## clean m-HfO2(001), surface Hf atom (bonded to 6 O, and to O of the adsorbate; 1.2 Å below the adsorbate-free surface's top heavy atom) beside intact adsorbed RuO4, coverage = 0.95/nm2
r2SCAN on r2SCAN+rVV10 geometries results
remark: the surface is metastable, as it has a lower form; a bond of the surface opens
initial-state Bader charge of Hf (no core hole): 2.62 e
QTAIM charge of Hf in the presence of the core hole, including the hole's charge: 2.76 e